Crystal, Theory, Remark, Reaction energy at infinite separation of the adsorbed species [eV]
the reaction Ti(N(CH3)2)(NH)* → Ti(HN(CH3)2)N* on N/Ti-terminated TiN(100), optB88-vdW//rev-vdW-DF2, this method puts whole depositions too far uphill, 1.21